Calculated properties

Calculations on HoB<sub>2</sub> (holmium diboride) (#191) with PBE+D3 yield a ΔH<sub>f</sub> of -0.66 eV atom⁻¹.
With HLE17, we obtain for NaYTe4O10 (P42/nbc) (on the r2SCAN structure) a theoretical direct band gap of 3.75 eV.
Calculations on TiAu<sub>2</sub> (#139) with r²SCAN0 (remark: in its own antiferromagnetic order) yield a magnetic moment per atom of 0.00 μB per atom.
Calculations on CuHg(SeO3)2 (P21/c) with revPBE+D3 yield a Cu spin moment of 0.60 Bohr magnetons.